Computed values

- orthorhombic Ni3Ag3Al2 in No. 25, under biaxial strain of -2% in the (001) plane: GGA-PBE longest Ni bond length in the first coordination shell 2.915 angstrom, strain component in the direction normal to (001) 2.490 %
- PtPdNi2Si4 in Pm, -1.2% biaxial strain in the (001) plane: GGA-PBE longest Ni bond length in the first coordination shell 2.835 angstrom, strain component in the direction normal to (001) 1.246 %
- orthorhombic MnFe2Pt2Ni7 in No. 47, ε_[001] = +1%, uniaxial: GGA-PBE longest Ni bond length in the first coordination shell 2.660 angstrom, mean strain normal to the load axis -0.362 %
- Fe3Ni2 in C2/m, -0.75% uniaxial strain along [001]: GGA-PBEsol longest Ni bond length in the first coordination shell 2.804 angstrom, mean strain normal to the load axis 0.146 %
- monoclinic RuNiGe2 in No. 11, under biaxial strain of +1.2% in the (001) plane: GGA-PBEsol longest Ni bond length in the first coordination shell 2.564 angstrom, strain component in the direction normal to (001) -1.191 %
- Sr3Ni2O5 in Immm, +2.4% biaxial strain in the (100) plane: GGA-PBE longest Ni bond length in the first coordination shell 1.972 angstrom, strain component in the direction normal to (100) -1.437 %
- TiNiSi2 in Pmn21, -0.8% biaxial strain in the (001) plane: GGA-PBEsol longest Ni bond length in the first coordination shell 2.553 angstrom, strain component in the direction normal to (001) 0.553 %
- orthorhombic MnFePd3Ni3 in No. 38, under biaxial strain of +3% in the (001) plane: GGA-PBEsol longest Ni bond length in the first coordination shell 2.715 angstrom, strain component in the direction normal to (001) -3.605 %
- orthorhombic PtNi5 in No. 65, ε_[001] = -2%, uniaxial: GGA-PBE longest Ni bond length in the first coordination shell 2.607 angstrom, mean strain normal to the load axis 0.777 %
- Zr2TiNiSi4 in Pm, -3% biaxial strain in the (100) plane: GGA-PBE longest Ni bond length in the first coordination shell 2.429 angstrom, strain component in the direction normal to (100) 3.159 %
- monoclinic Ni3In2Bi2 in No. 12, under biaxial strain of +1.2% in the (010) plane: GGA-PBEsol longest Ni bond length in the first coordination shell 2.890 angstrom, strain component in the direction normal to (010) -1.155 %
- PtNiGeSi in Pmn21, -1.5% uniaxial strain along [010]: GGA-PBEsol longest Ni bond length in the first coordination shell 2.949 angstrom, mean strain normal to the load axis 0.623 %
- MnP-type nickel monosilicide, under biaxial strain of -3% in the (001) plane: GGA-PBE longest Ni bond length in the first coordination shell 2.759 angstrom, strain component in the direction normal to (001) 3.403 %
- orthorhombic Ru3Ni in No. 71, P = 1.5 GPa: GGA-PBEsol longest Ni bond length in the first coordination shell 2.746 angstrom, volume change -0.492 %
- monoclinic Ni2GeSi in No. 11, P = 6 GPa: GGA-PBE longest Ni bond length in the first coordination shell 2.813 angstrom, volume change -3.656 %
- WNiSi in Amm2, at 3 GPa: GGA-PBEsol longest Ni bond length in the first coordination shell 2.753 angstrom, volume change -1.071 %
- Ag3Cu2NiSn2 in Pmm2, -1% biaxial strain in the (010) plane: GGA-PBEsol longest Ni bond length in the first coordination shell 2.897 angstrom, strain component in the direction normal to (010) 1.180 %
- HfNiSi2 in Pmn21, +1.5% biaxial strain in the (001) plane: GGA-PBEsol longest Ni bond length in the first coordination shell 2.568 angstrom, strain component in the direction normal to (001) -1.148 %
- orthorhombic Mn7FeNi8 in No. 69, ε_[100] = -0.5%, uniaxial: GGA-PBE longest Ni bond length in the first coordination shell 3.103 angstrom, mean strain normal to the load axis 0.203 %
- orthorhombic NiCoPt2 in No. 65, under biaxial strain of -1% in the (010) plane: GGA-PBEsol longest Ni bond length in the first coordination shell 2.645 angstrom, strain component in the direction normal to (010) 1.169 %
- monoclinic ZrPtNi2Si4 in No. 6, P = 4 GPa: GGA-PBEsol longest Ni bond length in the first coordination shell 2.781 angstrom, volume change -3.228 %
- monoclinic Ni3Sn4 in No. 12, under biaxial strain of +0.8% in the (010) plane: GGA-PBEsol longest Ni bond length in the first coordination shell 2.754 angstrom, strain component in the direction normal to (010) -0.802 %
- orthorhombic VPtNi in No. 44, under biaxial strain of -2.4% in the (010) plane: GGA-PBE longest Ni bond length in the first coordination shell 2.648 angstrom, strain component in the direction normal to (010) 3.156 %
- Ni2InSb in Immm, at 8 GPa: GGA-PBE longest Ni bond length in the first coordination shell 3.137 angstrom, volume change -6.461 %
- MgNiZn in Imma, at 6 GPa: GGA-PBEsol longest Ni bond length in the first coordination shell 2.857 angstrom, volume change -4.843 %
- orthorhombic Fe4Co3Ni in No. 25, under biaxial strain of +1% in the (010) plane: GGA-PBEsol longest Ni bond length in the first coordination shell 2.547 angstrom, strain component in the direction normal to (010) -0.651 %
- orthorhombic dinickel germanide (Ni2Ge) in No. 62, under biaxial strain of +1% in the (100) plane: GGA-PBE longest Ni bond length in the first coordination shell 2.818 angstrom, strain component in the direction normal to (100) -1.275 %
- orthorhombic Fe2PtNi in No. 65, ε_[001] = -1%, uniaxial: GGA-PBE longest Ni bond length in the first coordination shell 2.623 angstrom, mean strain normal to the load axis 0.237 %
- monoclinic CoNiCuSn in No. 11, ε_[001] = +1.5%, uniaxial: GGA-PBE longest Ni bond length in the first coordination shell 2.923 angstrom, mean strain normal to the load axis -0.514 %
- monoclinic IrPt2Ni5Si8 in No. 6, under biaxial strain of -2.4% in the (001) plane: GGA-PBEsol longest Ni bond length in the first coordination shell 2.744 angstrom, strain component in the direction normal to (001) 1.805 %
- monoclinic CoPtNi2Si4 in No. 6, ε_[001] = +1%, uniaxial: r²SCAN longest Ni bond length in the first coordination shell 2.798 angstrom, mean strain normal to the load axis -0.294 %
- orthorhombic FeCoPdNi in No. 47: GGA-PBEsol longest Ni bond length in the first coordination shell 2.572 angstrom